Computed values

wurtzite aluminium nitride, gallium substitutional on aluminum neighboring an oxygen substitutional on nitrogen, charge 0, spin 1/2, about Cs symmetry, nucleus: O with 3 Al at 1.81 to 1.83 Å, part of the defect, 2.51 Å from the atom with the most spin by PBEsol on HSE06 geometries (remark: this charge is never the stable one) -> isotropic hyperfine parameter a for ¹⁷O -181 MHz, ¹⁷O dipolar hyperfine coupling T (A∥ = a_iso + 2T) -17.0 MHz, electric quadrupole interaction constant eQV_zz/h of O-17 2.59 MHz, net spin within the atom's Voronoi cell 0.146 electrons
a-In-Ga-O (cation ratio In:Ga = 3:1), In atom (with a share of the trapped electrons; neighbours O at 2.11, 2.11, 2.26 and 2.42 Å; nearest metal Ga at 2.74 Å; 1.66 Å from the defect) at an O vacancy with one H 3.6 Å away (charge -1; as H on metal; the missing O was bonded to 3 In and 1 Ga; the metals nearest to the vacant site are Ga at 1.3 Å, In at 1.7 Å, In at 2.6 Å, In at 2.6 Å and In at 3.7 Å) by LAK on r2SCAN geometries (remark: such values missed their lab check, which had only other elements; a learned potential made the glass; metals trap two of the electrons, and in HSE06 such forms are almost never as stable as charge +1) -> ¹¹⁵In quadrupolar coupling constant C_Q -296 MHz, η (EFG) 0.61
NbAs (niobium monoarsenide) in I4₁md, free-standing 0.69 nm thick (100) film, 4-atomic-layer film with current flowing along [010] at 300 K by RPBE on rescaled r2SCAN geometries (remark: not checked against measurements; functionals differ widely on its moments) -> G↑/(G↑ + G↓) in the ballistic limit (↑ = majority spin) 43 %
OH-terminated α-cristobalite SiO₂(101) bearing 4.9 single Si–OH groups per square nanometer, C atom (in C12H21O5Ti; bonded to 3 H and C; C-C 1.49 Å) of the adsorbed product of the step O-Ti(C5Me5)(OMe)2* + O3 → O-Ti(OMe)2(C5Me5O3)* (earlier: Ti(C5Me5)(OMe)3 binds at O-H and loses OMe as MeOH), at a coverage of 0.61/nm² by r2SCAN ΔSCF on r2SCAN+rVV10 geometries (remark: its lab check passed, but had no case like this; the product may have lower forms) -> C 1s BE (vs. E_vac of the adsorbate-free surface, one-point calibration to experiment) 291.09 eV
In2O3 (Ia-3) with Se on 1.04% of the O sites (4.8×10²⁰ cm⁻³), periodic array of neutral dopants, at the undoped r2SCAN lattice, no spin-orbit coupling by TASK on r2SCAN geometries (remark: not checked against measurements) -> impurity potential seen by electrons 0.99 eV from EC at a crystal momentum transfer of 0.54 Å⁻¹ (rms matrix element × V_cell) 10 eV Å³
Hf(NH₂)F₃(ads) on HfN(100) with Hf/N termination by RPBE//rev-vdW-DF2 (remark: the same calculation in rev-vdW-DF2 missed its lab check) -> formation energy relative to Hf(s), HF(g), NH₃(g) and H₂(g) -7.38 eV
HfSiO4 in I41/amd, Al on Si's site next to La on Hf's site, charge -1, spin 1/2, about C1 symmetry, nucleus: La with 8 O at 2.30 to 2.48 Å, part of the defect, 4.8 Å from the atom with the most spin by PBEsol on HSE06 geometries (remark: the isotropic part lacks core polarization) -> isotropic part of the ¹³⁹La hyperfine tensor 26.6 MHz, lanthanum-139 axial hyperfine parameter b (with A∥ = a + 2b) 23.9 MHz
amorphous Ga-Zn oxide (Ga:Zn = 2:1), O atom (bonded to 2 Ga and 2 Zn at 1.88 to 2.16 Å), defect-free, quenched sample 5 by LAK on r2SCAN geometries (remark: such values missed their lab check; a learned potential made the glass) -> ¹⁷O C_Q 3.41 MHz
wurtzite GaN in P63mc, Al on Ga's site next to Li on Ga's site, charge -1, spin 1/2, about C1 symmetry, nucleus: Al with 4 N at 1.83 to 1.92 Å, part of the defect, 3.87 Å from the atom with the most spin by r2SCAN on HSE06 geometries -> ²⁷Al quadrupolar coupling constant -6.02 MHz, net spin within the atom's Voronoi cell -0.001 electrons
Ge atom dissolved interstitially in amorphous Mo₂C, relaxation started from the biggest holes in the network, averaged over sites by DFT-r2SCAN (remark: this method missed its lab check; a learned potential made the glass; some hops end in hardly any well; some hops don't start from their lowest state; single hops understate the barrier to diffusion) -> lowest barrier for a single hop 1.86 eV, E_sol at the TS of the minimum-barrier hop (vs. bulk Ge) 3.04 eV
H₂O₂(ads) → OOH(ads) + H(ads) on Ir(111) with 1.9 nm⁻² of preadsorbed hexafluoroacetylacetonate, 1.61 nm² cell, hfac: hexafluoroacetylacetonate by rev-vdW-DF2 (remark: this method missed its lab check on clean surfaces' barriers; the barrier may be far too high, as the path may not begin at the reactant's lowest pose; only an estimate, as no saddle converged; a reactant or product has no intact minimum; the clean surface's cell may differ in width; further bonds break past the saddle) -> ΔEa,app (covered − clean), with gas-phase reference states -0.12 eV
HfZrO4 in Pc, W on Hf's site, polar orthorhombic phase, Hf and Zr in alternate (001) planes, charge +1, spin 1/2, about C1 symmetry, nucleus: W with 7 O at 1.93 to 2.21 Å, part of the defect and with the most spin by DFT-HSE06 (remark: transition-metal guests' couplings missed their lab check; much of the isotropic part may be the PAW potential's error; the PAW potential made test molecules' isotropic parts too large; the orbital term is left out, and may be large; the isotropic part lacks core polarization; in a test radical the isotropic part was over 25% off the all-electron value) -> ¹⁸³W A-tensor principal component with the smallest absolute value -114 MHz, ¹⁸³W hyperfine tensor principal value of intermediate magnitude -169 MHz, ¹⁸³W principal hyperfine coupling constant of largest magnitude -243 MHz
hydroxylated anatase TiO₂(001) slab with 4.7 terminally bound OH per nm² of surface, Ti atom (in I2Ti; bonded to 2 I, and to 2 O of the surface) of the adsorbed product of the step O-H* + O-TiI3* → (O)2TiI2* + HI (earlier: TiI4 binds at O-H and loses I as HI), at a coverage of 0.78/nm² by PBEsol ΔSCF on r2SCAN+rVV10 geometries (remark: not checked against measurements; the real surface's full reconstruction is left out; the product may have lower forms; less sure for a transition metal in a compound) -> core-level Ti 2p3/2 binding-energy shift (relative to Ti bonded to 4 I in gaseous titanium tetraiodide) -0.65 eV
CH₃O overlayer on Al-terminated D023-ZrAl₃(110), surface cell area 1.47 nm² by rev-vdW-DF2 -> surface work function at 0.7 adsorbates/nm² 3.90 eV, adsorbate Bader charge, averaged over the adlayer, at 0.7 adsorbates/nm² -0.96 e, surface work function at 2.7 adsorbates/nm² 3.13 eV, adsorbate Bader charge, averaged over the adlayer, at 2.7 adsorbates/nm² -0.97 e, surface work function at 4.1 adsorbates/nm² 2.67 eV, adsorbate Bader charge, averaged over the adlayer, at 4.1 adsorbates/nm² -0.98 e
zinc-blende GaSb in F-43m, Be on Ga's site next to a vacancy of Sb, charge +2, C3v symmetry, local vibrational mode: the highest of 2, 2-fold degenerate by RPBE at r2SCAN's lattice -> harmonic frequency calculated in the 64-atom host supercell with one k-point 538 1/cm
silicon dangling bond with two Si neighbors and one O neighbor, near the interface between Si(001) and SiO₂, 1.2 Å into the Si from interface 1, total charge 0, reaction: Si• + HF → Si-F + H by DFT-HSE06 (remark: one path at one site in one model; not checked against measurements) -> total-energy change from separated reactants to separated products -0.25 eV
zinc blende indium monophosphide, platinum substitutional on indium, net magnetization 2 μB (q = +1), 3 μB (q = 0) by DFT-r2SCAN (remark: the spin is unsure; from an extrapolated curve; such barriers missed their lab check, and real ones can be far lower) -> hole capture barrier Eb (classical, CCD, initial charge state q = 0) 0.05 eV
AlIr in Pm3̄m, gold substitutional on iridium by DFT-r2SCAN -> QTAIM atomic charge q(Au) -1.72 e, local magnetic moment on Au 0 μB, defect relaxation volume 5.0 Å^3, d_min(Au-Al) 2.62 Å, d_min(Au-Ir) 3.03 Å
FePt (iron platinum) in P4/mmm, cleavage on the (001) plane, L1_0 phase, Fe/Pt terminations, interlayer spacing of 1.86 Å at the cleavage plane by r2SCAN on rescaled PBEsol geometries (remark: not checked against measurements) -> relaxed work of separation W_sep in the 1×1 surface cell (both surfaces combined) 4.73 J/m², unrelaxed work of separation (both surfaces combined) 4.82 J/m², peak tensile stress in unrelaxed cleavage, approximated by the stress at PBEsol's peak-stress opening 32.6 GPa
the gas-phase protolysis Ga(CH3)2Cl + HCl → Ga(CH3)Cl2 + CH4 by transition-state theory with Eckart tunneling on PBE0-D3(BJ)//ωB97X-D3(BJ) (remark: the same calculation in ωB97M-V missed its lab check on rates) -> common logarithm of the high-pressure limiting rate coefficient in cm³ molecule⁻¹ s⁻¹ at 100 °C -16.8, common logarithm of the high-pressure limiting rate coefficient in cm³ molecule⁻¹ s⁻¹ at 200 °C -16.0, common logarithm of the high-pressure limiting rate coefficient in cm³ molecule⁻¹ s⁻¹ at 300 °C -15.5, common logarithm of the high-pressure limiting rate coefficient in cm³ molecule⁻¹ s⁻¹ at 400 °C -15.0
Ga(C₂H₅)(CH₃)₂ + Zn(C₂H₅)₂ → Ga(C₂H₅)₂(CH₃) + Zn(C₂H₅)(CH₃) (gas-phase ligand exchange) by PW6B95-D3(BJ)//ωB97X-D3(BJ) (remark: not checked against measurements) -> ΔH of reaction at 298 K -5.4 kJ/mol
4H-SiC in P63mc, Sc on Si's site next to interstitial F, 4H polytype, charge 0, C1 symmetry, local vibrational mode: the only one, mainly a stretch of C-F by DFT-r2SCAN -> harmonic frequency 1034 1/cm, harmonic LVM frequency ω with ¹³C instead of ¹²C at one C neighbor 1.43 Å from the defect F atom 1019 1/cm
reaction Sc(acac)3* → Sc(CH3C(O)CHC(CH2)O)(acac)2* + H* on Al/Sc-terminated Al3Sc(111) precovered with 15.3 Al per nm², 2.03 nm² cell, acac: acetylacetonate by optB88-vdW//rev-vdW-DF2 (remark: the same calculation in rev-vdW-DF2 missed its lab check on clean surfaces' barriers; the surface itself rearranges; an adsorbed state may be short-lived; the layer rearranges into a higher form than its reference, and a lower one may exist) -> activation barrier relative to the adsorbed reactant 1.04 eV
gaseous CdBr, name: cadmium monobromide by binary-encounter-Bethe (BEB) theory on G0W0 levels//ωB97X-D3(BJ) (remark: not checked against measurements) -> total cross section for ionization by electron impact at 70 eV 9.48 Å², total cross section for ionization by electron impact at 100 eV 9.00 Å², total cross section for ionization by electron impact at 200 eV 7.06 Å², total cross section for ionization by electron impact at 500 eV 4.20 Å², total cross section for ionization by electron impact at 1000 eV 2.57 Å²